Calculations on ordered In0.75Ga0.25Se (P3m1) with PBEsol+D3(BJ) yield a calculated energy band gap of 0.29 eV. With DFT-HSE06, we obtain for NaCaLuH6 (sodium calcium lutetium hydride) (P-6) ((11-20) biaxial strain, ε = +1.6%) a calculated minimum vertical band gap of 4.737 eV, an energy difference ΔE with respect to the unstrained lattice of 1.826 meV per atom and an average in-plane normal stress (+ tensile, − compressive) of 1.833 GPa. Calculations on Co2Al5 (R-3m) (spins ferromagnetic) with DFT-r2SCAN yield a calculated energy band gap of 0.00 eV. With DFT-r2SCAN, we obtain for Nd2MnIr4As3 (neodymium manganese iridium arsenide) (P-4m2) a net spin moment of 1.04 μB/atom.